DFT results

K6Cu5O6 [Cmmm] | r²SCAN+U (remark: the magnetic order is undecided) | largest atomic moment 0.34 μB | magnetisation 0.03 T | size of the spin polarisation at Fermi level 74 % | lead of parallel spins over the best other order 0.0 meV per magnetic atom
VTc3 [#225] | r²SCAN | largest atomic moment 0.65 μB | magnetisation 0.14 T | size of the spin polarisation at Fermi level 23 % | lead of parallel spins over the best other order 13 meV per magnetic atom